aluminum nitride, Y substitutional on Al, neutral; PBEsol; Y–N distance to the 3 nearest N neighbors: 2.14 Å; spring constant along the Y–N axis for each of the 3 nearest N atoms: 12.1 eV/Å²; Y–N distance (4th nearest N atom): 2.19 Å; bond-stretching force constant k between Y and its 4th closest N atom: 9.0 eV/Å²
β-Si3N4 (space group P63/m), Y on Si's site, charge -1; HSE06 (remark: its small supercell probably lowers the symmetry); Y–N distance to the 2 nearest N neighbors: 2.09 Å; spring constant along the Y–N axis for each of the 2 nearest N atoms: 15.2 eV/Å²; interatomic distance r(Y–N) to the 3rd closest N atom: 2.10 Å; spring constant for stretching between yttrium and the 3rd closest nitrogen atom: 14.3 eV/Å²; Y–N distance (4th nearest N atom): 2.12 Å; bond-stretching force constant k between Y and its 4th closest N atom: 13.4 eV/Å²